Calculated properties

Zn$_{3}$Cu$_{2}$Mg in P6$_{3}$/mmc was studied in DFT-r2SCAN, where its colour CIELAB (L*) equals 87, its colour CIELAB (a*) equals 2, its colour CIELAB (b*) equals -5 and its colour CIELAB (C*) equals 5.

Within DFT-r2SCAN, Pd$_{2}$Ni$_{3}$V in Cmmm is found to have a colour CIELAB (L*) of 88, a colour CIELAB (a*) of 0.00, a colour CIELAB (b*) of 1 and a colour CIELAB (C*) of 1.